Within r2SCAN+U+rVV10, CsCa3Cu4Cl12 in R32 is found to have a volume of 28.5 Å³/atom.